First-principles data

- N₂H₄ adsorbed on the Ir(111) surface with 1.9 preadsorbed Cp ligands per nm², 1.61 nm² surface supercell: r2SCAN+rVV10//rev-vdW-DF2 (remark: the same calculation in rev-vdW-DF2 missed its lab check on clean surfaces; the layer has a lower arrangement that the search missed) adsorption energy ΔE_ads (exothermic negative) -1.60 eV
- (CH₃)₃CNH₂ on the (110) surface of molybdenum precovered with 2.9 (CH₃)₃CN species per nm², 1.75 nm² surface supercell: r2SCAN+rVV10//rev-vdW-DF2 (remark: the same calculation in rev-vdW-DF2 missed its lab check on clean surfaces) adsorption energy ΔE_ads (exothermic negative) -0.55 eV
- RhH(CO)₄ on the (111) surface of rhodium precovered with 6.0 NH species per nm², 1.01 nm² surface supercell: RPBE//rev-vdW-DF2 (remark: the same calculation in rev-vdW-DF2 missed its lab check on clean surfaces; a bond is so stretched that an adsorbate may be little more than its pieces; the layer rearranges into a higher form than its reference, and a lower one may exist; an adsorbed state may be short-lived; it may split as it lands) adsorption energy ΔE_ads (exothermic negative) -0.86 eV, adsorption energy relative to that on the clean surface (positive = destabilized) 1.14 eV
- Ru(PF3)5 adsorbed on Ru(0001) precovered with 7.5 H per nm², 1.59 nm² cell: rev-vdW-DF2 (remark: this method missed its lab check on clean surfaces) adsorption energy ΔE_ads (exothermic negative) -0.57 eV, adsorption energy relative to that on the clean surface (positive = destabilized) -0.07 eV